Simulation summary

BaOs4As12 in Im-3 | r²SCAN | E_form -0.37 eV/atom
LiSrN2 in Amm2 | r²SCAN (remark: the magnetic order is undecided) | maximum magnetic moment on an individual atom 0.18 μ_B | μ_0M_s 0.00 T | Fermi-level spin polarization magnitude 0.0 % | E(lowest non-FM order) − E(FM) -1 meV per magnetic atom
Be3O(P2O7) in R3m | r2SCAN+rVV10 | volume per atom 12.0 A^3/atom
LiBeRuO4 in Pnma | r²SCAN | calculated minimum direct band gap 0.79 eV
Ir2CdB2 in Fddd | PBE | volume per atom 14.2 A^3/atom
Cd3AsSe4Br in P63mc | r2SCAN+D4 | magnetic moment 0.00 μB per atom
ZrPS in P4/nmm, spin polarization neglected | r²SCAN | E_form -1.41 eV/atom
LaAuSn in P63mc | PBE | crystallographic density D_x 9.47 g/cm³ | decomposition energy ΔE_d (compound minus competing phases) -85 meV/atom | cohesive energy 4.36 eV/atom | DOS at the Fermi level 0.11 per eV per atom